| compound | space group | case | method | remark | surface energy [J/m2] |
|---|---|---|---|---|---|
| (012) orthorhombic cesium tantalum sulfide Cs₄Ta₂S₁₁ surface | Pca2₁, No. 29 | - | r2SCAN+rVV10 | - | 0.30 |
| (111) triclinic intermetallic Ca₂Cu₃Zn₈Al₆ surface | P1̄, No. 2 | - | DFT (r2SCAN) | - | 1.10 |
| NaAg3Bi2Ni4V6O24 | I212121 | (011) surface | r2SCAN+U | - | 0.86 |
| (211) cubic nickel gallium hydride Ni₃GaH surface | Pm3̄m, No. 221 | ISPIN = 1 | DFT (r2SCAN) | - | 2.04 |
| Cu2HgTiSe4 | P-42m | (001) surface | DFT (r2SCAN) | may be polar | 0.51 |
| (001) tetragonal Sc₄GaGe₃O₄ surface | P4̄2m, No. 111 | - | DFT (r2SCAN) | - | 1.12 |
| (100) cubic nickel gallium boride Ni₃GaB surface | Pm3̄m, No. 221 | ISPIN = 1 | DFT (r2SCAN) | - | 1.30 |
| SnGe7B24 | Cm | (301) surface | DFT (r2SCAN) | may be polar | 2.20 |